{"formula": "BaHgAsH", "sg": "P3m1", "xc": "HSE06", "net magnetic moment [μB per atom]": 0.0}
{"formula": "ZrICl4", "sg": "C2/c", "xc": "optB86b-vdW", "net magnetic moment [μB per atom]": 0.0}